DFT results

- orthorhombic WYC2 (No. 62): r2SCAN meta-GGA Y 4d contribution to N(E_F) in states per eV per Y atom 0.29, W 5d contribution to N(E_F) in states per eV per W atom 0.49, C 2p contribution to N(E_F) in states per eV per C atom 0.15
- La2NiCu3Ge4 (P-4m2): r2SCAN meta-GGA La 5d contribution to N(E_F) in states per eV per La atom 0.59, La 4f contribution to N(E_F) in states per eV per La atom 0.090, Ni 3d contribution to N(E_F) in states per eV per Ni atom 0.80, Cu 3d contribution to N(E_F) in states per eV per Cu atom 0.13, Ge 4s contribution to N(E_F) in states per eV per Ge atom 0.045, Ge 4p contribution to N(E_F) in states per eV per Ge atom 0.37
- Ca2RhIrGe2 (Ibam): r2SCAN meta-GGA Ca 3d contribution to N(E_F) in states per eV per Ca atom 0.49, Rh 4d contribution to N(E_F) in states per eV per Rh atom 0.31, Ir 5d contribution to N(E_F) in states per eV per Ir atom 0.36, Ge 4s contribution to N(E_F) in states per eV per Ge atom 0.039, Ge 4p contribution to N(E_F) in states per eV per Ge atom 0.34
- hexagonal Sn2ZnAuBa2 (No. 187): r2SCAN meta-GGA Ba 5d contribution to N(E_F) in states per eV per Ba atom 0.39, Au 5d contribution to N(E_F) in states per eV per Au atom 0.19, Zn 3d contribution to N(E_F) in states per eV per Zn atom 0.008, Sn 5s contribution to N(E_F) in states per eV per Sn atom 0.018, Sn 5p contribution to N(E_F) in states per eV per Sn atom 0.96
- cubic AlPdRhNi (No. 216): r2SCAN meta-GGA Ni 3d contribution to N(E_F) in states per eV per Ni atom 1.27, Rh 4d contribution to N(E_F) in states per eV per Rh atom 0.62, Pd 4d contribution to N(E_F) in states per eV per Pd atom 0.28, Al 3p contribution to N(E_F) in states per eV per Al atom 0.090
- tetragonal SnGa4Zn3Ba2 (No. 115): r2SCAN meta-GGA Ba 5d contribution to N(E_F) in states per eV per Ba atom 0.46, Zn 3d contribution to N(E_F) in states per eV per Zn atom 0.013, Ga 4s contribution to N(E_F) in states per eV per Ga atom 0.042, Ga 4p contribution to N(E_F) in states per eV per Ga atom 0.48, Sn 5s contribution to N(E_F) in states per eV per Sn atom 0.048, Sn 5p contribution to N(E_F) in states per eV per Sn atom 0.23
- tetragonal ZnPt12Sb3 (No. 123): r2SCAN meta-GGA Pt 5d contribution to N(E_F) in states per eV per Pt atom 0.44, Zn 3d contribution to N(E_F) in states per eV per Zn atom 0.002, Sb 5s contribution to N(E_F) in states per eV per Sb atom 0.042, Sb 5p contribution to N(E_F) in states per eV per Sb atom 0.30
- SrCu4Ag (Cmmm): r2SCAN meta-GGA Sr 4d contribution to N(E_F) in states per eV per Sr atom 0.65, Cu 3d contribution to N(E_F) in states per eV per Cu atom 0.10, Ag 4d contribution to N(E_F) in states per eV per Ag atom 0.059
- hexagonal IrB (No. 187): r2SCAN meta-GGA Ir 5d contribution to N(E_F) in states per eV per Ir atom 0.63, B 2p contribution to N(E_F) in states per eV per B atom 0.11
- hcp Tc (No. 194): r2SCAN meta-GGA Tc 4d contribution to N(E_F) in states per eV per Tc atom 0.80
- trigonal Am2O2Se (No. 164): r2SCAN meta-GGA Am 6d contribution to N(E_F) in states per eV per Am atom 0.069, Am 5f contribution to N(E_F) in states per eV per Am atom 1.07, O 2p contribution to N(E_F) in states per eV per O atom 0.12, Se 4p contribution to N(E_F) in states per eV per Se atom 0.21
- MnIn2PaO6 (R3): r2SCAN+U Mn 3d contribution to N(E_F) in states per eV per Mn atom 0.003, In 5s contribution to N(E_F) in states per eV per In atom 0.044, In 5p contribution to N(E_F) in states per eV per In atom 0.017, Pa 6d contribution to N(E_F) in states per eV per Pa atom 0.069, Pa 5f contribution to N(E_F) in states per eV per Pa atom 3.32, O 2p contribution to N(E_F) in states per eV per O atom 0.015
- orthorhombic AlInLa3 (No. 63): r2SCAN meta-GGA La 5d contribution to N(E_F) in states per eV per La atom 0.51, La 4f contribution to N(E_F) in states per eV per La atom 0.085, In 5s contribution to N(E_F) in states per eV per In atom 0.044, In 5p contribution to N(E_F) in states per eV per In atom 0.35, Al 3p contribution to N(E_F) in states per eV per Al atom 0.39
- tetragonal AuGeAs2 (No. 122): r2SCAN meta-GGA Au 5d contribution to N(E_F) in states per eV per Au atom 0.27, Ge 4s contribution to N(E_F) in states per eV per Ge atom 0.025, Ge 4p contribution to N(E_F) in states per eV per Ge atom 0.12, As 4s contribution to N(E_F) in states per eV per As atom 0.028, As 4p contribution to N(E_F) in states per eV per As atom 0.53
- hexagonal In3Ni2Y3 (No. 189): r2SCAN meta-GGA Y 4d contribution to N(E_F) in states per eV per Y atom 0.77, Ni 3d contribution to N(E_F) in states per eV per Ni atom 0.37, In 5s contribution to N(E_F) in states per eV per In atom 0.034, In 5p contribution to N(E_F) in states per eV per In atom 0.49
- triclinic Au5Si (No. 1): r2SCAN meta-GGA Au 5d contribution to N(E_F) in states per eV per Au atom 0.070, Si 3p contribution to N(E_F) in states per eV per Si atom 0.29
- Sr2AgGe3 (Fmmm): r2SCAN meta-GGA Sr 4d contribution to N(E_F) in states per eV per Sr atom 0.17, Ag 4d contribution to N(E_F) in states per eV per Ag atom 0.013, Ge 4s contribution to N(E_F) in states per eV per Ge atom 0.004, Ge 4p contribution to N(E_F) in states per eV per Ge atom 0.13
- rhombohedral Rh2NiSc4 (No. 166): r2SCAN meta-GGA Sc 3d contribution to N(E_F) in states per eV per Sc atom 0.50, Ni 3d contribution to N(E_F) in states per eV per Ni atom 0.13, Rh 4d contribution to N(E_F) in states per eV per Rh atom 0.14
- hexagonal PdMgLa (No. 189): r2SCAN meta-GGA La 5d contribution to N(E_F) in states per eV per La atom 1.19, La 4f contribution to N(E_F) in states per eV per La atom 0.13, Pd 4d contribution to N(E_F) in states per eV per Pd atom 0.12
- orthorhombic Cu2Y (No. 74): r2SCAN meta-GGA Y 4d contribution to N(E_F) in states per eV per Y atom 1.04, Cu 3d contribution to N(E_F) in states per eV per Cu atom 0.074
- monoclinic Ni11Mg (No. 12): r2SCAN meta-GGA Ni 3d contribution to N(E_F) in states per eV per Ni atom 0.94
- rhombohedral Ga2Ir7La3 (No. 166): r2SCAN meta-GGA La 5d contribution to N(E_F) in states per eV per La atom 0.55, La 4f contribution to N(E_F) in states per eV per La atom 0.065, Ir 5d contribution to N(E_F) in states per eV per Ir atom 0.54, Ga 4s contribution to N(E_F) in states per eV per Ga atom 0.056, Ga 4p contribution to N(E_F) in states per eV per Ga atom 0.24
- V12Rh3Ir (Pmmm): r2SCAN meta-GGA V 3d contribution to N(E_F) in states per eV per V atom 0.52, Rh 4d contribution to N(E_F) in states per eV per Rh atom 0.24, Ir 5d contribution to N(E_F) in states per eV per Ir atom 0.17
- monoclinic ordered Mg1.5Zn3.5Au2 (No. 12): r2SCAN meta-GGA Au 5d contribution to N(E_F) in states per eV per Au atom 0.036, Zn 3d contribution to N(E_F) in states per eV per Zn atom 0.005
- orthorhombic Ga2InMg (No. 63): r2SCAN meta-GGA In 5s contribution to N(E_F) in states per eV per In atom 0.15, In 5p contribution to N(E_F) in states per eV per In atom 0.23, Ga 4s contribution to N(E_F) in states per eV per Ga atom 0.084, Ga 4p contribution to N(E_F) in states per eV per Ga atom 0.39
- monoclinic PaCe2Li3Se6 (No. 12): r2SCAN meta-GGA Ce 5d contribution to N(E_F) in states per eV per Ce atom 0.62, Ce 4f contribution to N(E_F) in states per eV per Ce atom 0.59, Pa 6d contribution to N(E_F) in states per eV per Pa atom 0.54, Pa 5f contribution to N(E_F) in states per eV per Pa atom 1.95, Se 4p contribution to N(E_F) in states per eV per Se atom 0.044
- La6Ir2PtAu3 (C2/m): r2SCAN meta-GGA La 5d contribution to N(E_F) in states per eV per La atom 0.61, La 4f contribution to N(E_F) in states per eV per La atom 0.077, Ir 5d contribution to N(E_F) in states per eV per Ir atom 0.091, Pt 5d contribution to N(E_F) in states per eV per Pt atom 0.057, Au 5d contribution to N(E_F) in states per eV per Au atom 0.027
- Cu3CrS4 (I-42m): r2SCAN meta-GGA Cu 3d contribution to N(E_F) in states per eV per Cu atom 0.42, Cr 3d contribution to N(E_F) in states per eV per Cr atom 0.55, S 3p contribution to N(E_F) in states per eV per S atom 0.40
- LaCoZn (C2/m): r2SCAN meta-GGA La 5d contribution to N(E_F) in states per eV per La atom 0.86, La 4f contribution to N(E_F) in states per eV per La atom 0.097, Co 3d contribution to N(E_F) in states per eV per Co atom 0.64, Zn 3d contribution to N(E_F) in states per eV per Zn atom 0.011
- tetragonal ordered YCu2Sn0.5Ge1.5 (No. 115): r2SCAN meta-GGA Y 4d contribution to N(E_F) in states per eV per Y atom 0.48, Cu 3d contribution to N(E_F) in states per eV per Cu atom 0.12, Sn 5s contribution to N(E_F) in states per eV per Sn atom 0.082, Sn 5p contribution to N(E_F) in states per eV per Sn atom 0.30, Ge 4s contribution to N(E_F) in states per eV per Ge atom 0.047, Ge 4p contribution to N(E_F) in states per eV per Ge atom 0.37
- SrNp2F11 (Ibam): r2SCAN+U Sr 4d contribution to N(E_F) in states per eV per Sr atom 0.014, Np 6d contribution to N(E_F) in states per eV per Np atom 0.012, Np 5f contribution to N(E_F) in states per eV per Np atom 2.40, F 2p contribution to N(E_F) in states per eV per F atom 0.077
- tetragonal BiPtBa2N (No. 123): r2SCAN+rVV10 Ba 5d contribution to N(E_F) in states per eV per Ba atom 0.13, Pt 5d contribution to N(E_F) in states per eV per Pt atom 0.30, Bi 6s contribution to N(E_F) in states per eV per Bi atom 0.009, Bi 6p contribution to N(E_F) in states per eV per Bi atom 0.33, N 2p contribution to N(E_F) in states per eV per N atom 0.31